formula; space group; case; theory; remark; result
TaCl₃Br; #12; -; SevenNet-0+D3(BJ) (machine-learned potential); -; "G_Hill 6.72 GPa; Hill-averaged Young's modulus 17.72 GPa; Poisson's ratio (Voigt–Reuss–Hill average) 0.319"
SmSnO; #129; using the LuSnO cell parameters; MACE-MPA-0 (machine-learned potential); -; "G_Hill 29.00 GPa; Hill-averaged Young's modulus 79.70 GPa; elastic constant C11 147.3 GPa; elastic constant C12 83.31 GPa; elastic constant C13 78.92 GPa; elastic constant C33 174.2 GPa"
CsTlCu2I4; I222; -; PET-MAD-S 1.6+D3(BJ) (machine-learned potential); -; "G_Hill 4.10 GPa; Hill-averaged Young's modulus 10.97 GPa; Poisson's ratio (Voigt–Reuss–Hill average) 0.339; longitudinal acoustic velocity (polycrystalline average) 1.801 km s⁻¹; isotropic aggregate V_S 0.890 km s⁻¹; θ_D from the mean sound velocity 87.69 K"
In₅NAs₄; #139; -; PET-OMat-S (machine-learned potential); -; "G_Hill 22.38 GPa; Hill-averaged Young's modulus 59.11 GPa; elastic constant C11 94.32 GPa; elastic constant C12 58.73 GPa; elastic constant C13 33.77 GPa; elastic constant C33 69.41 GPa"
TiCuAg; P6/mmm; -; EAM (force field); -; "G_Hill 19.96 GPa; Hill-averaged Young's modulus 56.54 GPa; elastic constant C11 163.9 GPa; elastic constant C12 95.51 GPa; elastic constant C13 69.43 GPa; elastic constant C33 221.9 GPa"
NaMgScI₆; #149; -; PBEsol; -; "G_Hill 7.55 GPa; Hill-averaged Young's modulus 19.58 GPa; elastic constant C11 33.38 GPa; elastic constant C12 14.33 GPa; elastic constant C13 9.03 GPa"
BaSr₄Ca₄; #139; -; SevenNet-l3i5 (machine-learned potential); -; "G_Hill 5.53 GPa; Hill-averaged Young's modulus 14.61 GPa; elastic constant C11 23.10 GPa; elastic constant C12 5.21 GPa; elastic constant C13 12.20 GPa; elastic constant C33 17.10 GPa"
ScGaInYN₄; #6; -; PET-OMat-S (machine-learned potential); -; "G_Hill 45.57 GPa; Hill-averaged Young's modulus 121.6 GPa; Poisson's ratio (Voigt–Reuss–Hill average) 0.334; longitudinal acoustic velocity (polycrystalline average) 5.968 km s⁻¹; isotropic aggregate V_S 2.977 km s⁻¹; θ_D from the mean sound velocity 402.2 K"
NiAg; Pmma; -; MACE-MPA-0 (machine-learned potential); -; "G_Hill 32.08 GPa; Hill-averaged Young's modulus 88.01 GPa; Poisson's ratio (Voigt–Reuss–Hill average) 0.372; longitudinal acoustic velocity (polycrystalline average) 4.052 km s⁻¹; isotropic aggregate V_S 1.831 km s⁻¹; θ_D from the mean sound velocity 252.4 K"
C₄Cl₃CoO₄Pb; #146; -; r2SCAN+D3(BJ); -; "G_Hill 4.16 GPa; Hill-averaged Young's modulus 10.77 GPa; elastic constant C11 14.11 GPa; elastic constant C12 6.49 GPa; elastic constant C13 4.00 GPa"
Ag₅Cu₃; #107; -; HSE06; doubtful; "G_Hill 31.83 GPa; Hill-averaged Young's modulus 86.27 GPa; Poisson's ratio (Voigt–Reuss–Hill average) 0.355; longitudinal acoustic velocity (polycrystalline average) 3.823 km s⁻¹; isotropic aggregate V_S 1.812 km s⁻¹; θ_D from the mean sound velocity 242.7 K"
Ti₂Nb₃Ru₅; #123; -; PET-MAD-S 1.6 (machine-learned potential); -; "G_Hill 69.18 GPa; Hill-averaged Young's modulus 183.7 GPa; elastic constant C11 281.0 GPa; elastic constant C12 104.8 GPa; elastic constant C13 139.0 GPa; elastic constant C33 270.9 GPa"